Task: estimate the r2SCAN+rVV10 result for Cd2CsCuSe3 (P4_2/mmc, no. 131).
Answer: magnetic moment 0.00 μB per atom

Task: estimate the hybrid DFT (HSE06) result for F6Li2MgSr (R-3, no. 148).
Answer: calculated band gap 9.00 eV

Q: What does DFT (r2SCAN) give for AsKV (P4/nmm, no. 129)?
A: The largest atomic moment is 2.50 μB, the magnetisation is 0.47 T, the size of the spin polarisation at Fermi level is 100 % and the lead of parallel spins over the best other order is 0.0 meV per magnetic atom.

Task: estimate the DFT (r2SCAN) result for AlPt2Zn (I4/mmm, no. 139).
Answer: volume 14.2 Å³ per atom

Task: estimate the DFT (PBE) result for lithium tetrafluoroberyllate (Fd-3m, no. 227).
Answer: shear modulus 46 GPa and Young's modulus 114 GPa

Task: estimate the DFT (r2SCAN) result for F5K2PdRb (P4/mbm, no. 127).
Answer: magnetic moment 0.00 μB per atom

Q: What does HSE06+D3 give for Cl3Li4NbSe2 (R3m, no. 160)?
A: The calculated band gap is 1.82 eV.

Q: What does r2SCAN+D4 give for Cl3H3O2P2 (Cm, no. 8)?
A: The density is 1.80 g/cm³ and the energy above competing phases is 81 meV/atom.

Q: What does DFT (r2SCAN) give for ScMgAg (P4/mmm)?
A: The magnetic moment is 0.00 μB per atom.

Q: What does a test of r2SCAN's magnetic order (no splitting calculated) give for Cu3O5Sr2 (Immm, no. 71)?
A: The mean altermagnetic splitting in HSE06 is 0.000 eV.

Task: estimate the hybrid DFT (HSE06) result for HgTa2O6 (P-31m).
Answer: calculated least direct gap 3.86 eV, density 9.20 g/cm³ and energy above competing phases 41 meV/atom

Q: What does DFT (r2SCAN) give for ordered Ba1.5Sr0.5TiReO6 (P6_3/mmc, no. 194)?
A: The largest atomic moment is 1.01 μB, the magnetisation is 0.00 T and the lead of parallel spins over the best other order is -64 meV per magnetic atom.